{"formula": "Bi2MgZrO6", "sg": "R3", "xc": "r2SCAN + spin-orbit coupling", "spin-splitting energy ΔE (VB) [meV]": 17, "conduction-band spin splitting Δ_c [meV]": 260, "conduction-band spin-splitting coefficient α [eV Å]": 1.0}
{"formula": "CaZn2TeO6", "sg": "R3", "xc": "r2SCAN + spin-orbit coupling", "spin-splitting energy ΔE (VB) [meV]": 21, "conduction-band spin splitting Δ_c [meV]": 0.00}